Q: What does PBE0-D3(BJ)//ωB97X-D3(BJ) give for the gas-phase dissociative electron attachment e⁻ + PH(NHMe)2 → P(NHMe)2⁻ + H (remark: not checked against measurements)?
A: The thermochemical threshold Eth(0 K) is 2.73 eV.

Q: What does HSE06-D3(BJ)//r2SCAN+rVV10 give for the reaction Ru(tmm)(CO)3 → Ru(tmm)(CO)2* + CO (Ru(tmm)(CO)3 = tricarbonyl(trimethylenemethane)ruthenium) at a full inhibitor layer of 2,2,6,6-tetramethyl-3,5-heptanedione (enol) (bound by Hthd + OH* → C11H19O2* + H2O; 1.4 per nm²) on a-SiO2 (4.1 OH/nm²) (1.45 nm² surface unit cell) (remark: not checked against measurements; an unconfirmed saddle; one patch of a glass that a learned potential made; the reference layer relaxed to a lower form; the slab has a lower form)?
A: The apparent activation energy relative to the separated reactants is 1.75 eV, the activation barrier relative to the adsorbed state is 2.31 eV and the shift of the transition-state energy by the inhibitor, inhibited less uninhibited surface, each at its best site is 0.81 eV.

Q: What does RPBE//rev-vdW-DF2 give for the reaction Ta(N(CH3)2)3(NH)* → Ta(HN(CH3)2)(N(CH3)2)2N* on N-terminated ε-TaN(10-11) (remark: this method puts whole depositions too far uphill)?
A: The reaction energy relative to isolated adsorbed species, without coadsorbate interactions is 0.24 eV.

Task: estimate the LDA result for wurtzite Al0.67Sc0.33N alloyed with Ca and Hf at 8.33% and 8.33% of the cation sites, respectively (fully relaxed, single Al24Sc16Hf4Ca4N48 SQS, single domain) (remark: the same calculation in r2SCAN+rVV10 missed its lab check; functionals disagree widely).
Answer: effective d33,f of a film clamped by its substrate, along c 43.58 pm/V

Q: What does r2SCAN give for O bound to the N vacancy in cubic HfN (hafnium mononitride) [No. 225] (nearest neighbors of O: 6 Hf)?
A: The lowest of the three local vibrational mode energies of O (host atoms fixed) is 43 meV, the O LVM energy (middle of 3 modes, fixed host) is 43 meV and the vibrational quantum hν of O in a rigid host (stiffest of three modes) is 43 meV.

Task: estimate the HSE06 on r2SCAN geometries result for an In atom (bonded to 6 O; 3.63 Å from the defect) at interstitial H (charge -1; as a hydroxyl; nearest metals Ga at 2.7 Å, In at 2.7 Å, In at 2.8 Å, In at 2.9 Å and In at 3.1 Å) in a-InGaZnO (In:Ga:Zn = 2:2:1) (remark: such values missed their lab check, which had only other elements; a learned potential made the glass; metals trap two of the electrons, and in HSE06 such forms are almost never as stable as charge +1).
Answer: ¹¹⁵In NQCC (C_Q) -169 MHz

Task: estimate the rev-vdW-DF2 result for the reaction CHCC(CH)CHC* → CHCCHC* + CHC* on Ru(10-15) (remark: this method missed its lab check).
Answer: activation energy from the adsorbed reactant 0.39 eV

Task: estimate the r2SCAN result for a N–N defect pair (N_O–N_O) in monoclinic InGaZnO4 (IGZO) [No. 10] (Ga and Zn ordered in rows, charge +1, Ci but nearly C2h symmetry, local vibrational mode: the 3rd highest of 3 found about its light atoms) (remark: the defect has a further local mode, which wasn't calculated).
Answer: fraction of the mode's kinetic energy on one of the two N atoms of the defect 0.40, fraction of the mode's kinetic energy on the other of the two defect N atoms 0.39, squared amplitude of the normalised mass-weighted eigenvector on a Ga atom 1.85 Å from the defect N, larger of 2 such values 0.04 and fraction of the mode's kinetic energy on a Ga atom 1.85 Å from the defect's N atom (smaller fraction of 2 such atoms) 0.04

Q: What does r2SCAN+rVV10 give for a free-standing (011) slab of polar orthorhombic (Pca21) ZrO2 with 8 cation layers (polar axis along c, 3 HCl adsorbed on each surface per 38 Å² cell) (remark: not checked against measurements; it may have no barrier to the lower form; only metastable)?
A: The relaxation of the metal-layer spacing d_1,2 compared with the bulk crystal (first layer on the positive side of the polarization) is -9.2 %, the relaxation of the metal-layer spacing d_2,3 compared with the bulk crystal (first layer on the positive side of the polarization) is 4.3 %, the relaxation of the metal-layer spacing d_3,4 compared with the bulk crystal (first layer on the positive side of the polarization) is -0.1 %, the relaxation of the metal-layer spacing d_4,5 compared with the bulk crystal (first layer on the positive side of the polarization) is 2.4 %, the relaxation of the metal-layer spacing d_5,6 compared with the bulk crystal (first layer on the positive side of the polarization) is -1.5 % and the relaxation of the metal-layer spacing d_6,7 compared with the bulk crystal (first layer on the positive side of the polarization) is 7.0 %.

Task: estimate the RPBE result for a 2-atom Sn cluster on bare TiN(100) (lowest form found, unreacted with the surface) (remark: the same calculation in r2SCAN+rVV10 missed its lab check).
Answer: Eb/n relative to isolated adatoms (positive = attractive) 0.25 eV, energy cost of splitting off one atom as an isolated adatom 0.50 eV and binding energy per atom relative to free atoms (positive = bound) 2.35 eV

Task: estimate the r2SCAN result for orthorhombic Ni2Ge (dinickel germanide) [No. 62] (at the r2SCAN equilibrium geometry, lattice constants ordered b < a < c).
Answer: average carrier speed at the Fermi level 4.33 ×10⁵ m/s

Task: estimate the HSE06 on r2SCAN geometries result for an O atom (bonded to 3 In; to 2 In and 2 Zn without the defect; 2.15 Å from the defect) at an O vacancy (charge +2; the missing O was bonded to 2 In and 1 Zn; nearest metals In at 2.0 Å, In at 2.1 Å, Zn at 2.8 Å, Zn at 3.3 Å and Zn at 3.5 Å) in amorphous indium-zinc oxide (1:1 In:Zn) (remark: such values missed their lab check; a learned potential made the glass).
Answer: C_Q(¹⁷O) 6.48 MHz

Q: What does PBE0-D3(BJ)//ωB97X-D3(BJ) give for the gas-phase dissociation ZnEt(OH) → ZnEt + OH (remark: not checked against measurements)?
A: The D_0 is 4.15 eV.

Q: What does r2SCAN+rVV10 give for a freestanding (-101)-oriented monoclinic HfO2 (P21/c) thin film with a thickness of 8 cation layers (2 O per face in a 35 Å² surface unit cell, each replaced with 2 F) (remark: not checked against measurements; the k-mesh can miss a band edge)?
A: The E_vac − E_CBM(bulk) averaged over both faces is 4.71 eV.

Q: What does PBEsol + Landauer transport give for the Σ13 (510)[001] symmetric tilt grain boundary in CsCl-type RuAl (remark: the same calculation in r2SCAN missed its lab check on pure metals' clean boundaries; its magnetic state is unsure)?
A: The specific resistance for spin-up electrons is 1.23 fΩ m² and the spin-down specific resistance is 1.20 fΩ m².

Task: estimate the LDA result for Be-doped rock-salt MgO (2 Be replacing Mg in 16 formula units) (-2% equibiaxial strain in the (111) film plane, single quasirandom cell in space group P1, a ≤ b ≤ c in the pseudocubic frame) (remark: not checked against measurements).
Answer: lattice parameter a 4.090 Å, unit cell parameter b 4.091 Å, c 4.091 Å, formula-unit volume 17.10 Å³ and maximum deviation from 90° of the angles between lattice vectors 1.0 deg

Task: estimate the B2GP-PLYP-D3(BJ)//ωB97X-D3(BJ) result for dissociative electron attachment to gas-phase WF5(SH) yielding F⁻ and WF4(SH) (remark: not checked against measurements).
Answer: thermochemical threshold Eth(0 K) 0.86 eV

Q: What does r2SCAN with HSE06 band edges give for Pb on Sn's site in rutile SnO2 [P42/mnm]?
A: The only stable charge state q is 0.00 e.

Task: estimate the ωB97X-D3(BJ) result for gaseous RhCp(C2H4)2⁺ (doublet, cation of: (cyclopentadienyl)bis(ethylene)rhodium).
Answer: Hirshfeld spin population on each ethylene ligand 0.08

Q: What does r2SCAN+rVV10//rev-vdW-DF2 give for cobalt–CH3N(CH3)CH2CHN(CH3)CH3 fragment on the Si-terminated CoSi2(111) surface (remark: the same calculation in rev-vdW-DF2 missed its lab check)?
A: The formation energy (reference phases: Co(s), CH4(g), NH3(g), H2(g)) is 4.71 eV.

Q: What does LAK on r2SCAN geometries give for an O atom (neighbours Zn at 1.96 Å (which has 4 O), Zn at 2.01 Å (4 O), Zn at 2.06 Å (4 O), Zn at 2.08 Å (4 O); 2.47 Å from the defect) with the most spin in its sphere at interstitial H (charge 0; as H on metal; nearest metals Zn at 1.7 Å, Zn at 1.8 Å, Zn at 3.0 Å, Zn at 3.2 Å and Zn at 3.3 Å) in amorphous gallium-zinc oxide (1:5 Ga:Zn) (remark: a learned potential made the glass; this form is never the stable one in HSE06)?
A: The l = 0 component of the spin population in the atom's PAW augmentation sphere is 0.005 electrons and the spin-up minus spin-down p occupancy of the atom's PAW sphere is 0.164 electrons.

Q: What does rev-vdW-DF2 give for the reaction MoCp(CO)(NO)* → MoCp(NO)* + CO* on Mo(110) (remark: this method missed its lab check)?
A: The activation energy from the adsorbed reactant is 0.92 eV.

Q: What does r2SCAN give for a Zn atom (bonded to 4 O; 2.12 Å from the defect) at an O vacancy (charge +2; the missing O was bonded to 2 In, 1 Ga and 1 Zn; nearest metals Ga at 1.7 Å, Zn at 2.1 Å, In at 2.4 Å, In at 2.5 Å and In at 3.5 Å) in amorphous In-Ga-Zn oxide (In:Ga:Zn = 2:3:1) (remark: not checked against measurements; a learned potential made the glass; includes a lasting rearrangement of the glass; without the cell's charged background, about 0.2 eV higher per unit of positive charge; with the core hole its sign may differ)?
A: The Zn 1s BE shift (initial state only) vs. mean Zn BE of the defect-free film is 0.25 eV and the initial-state zinc 1s core-electron binding energy minus that of the same atom without the defect is -0.03 eV.

Q: What does PBE0-D3(BJ) give for the gas-phase reaction SbCl3(NHMe2) → SbCl3 + HNMe2 (remark: not checked against measurements)?
A: The reaction enthalpy for bond cleavage at 298 K is 60.4 kJ/mol and the reaction entropy at 298 K and 1 bar is 157 J/(mol K).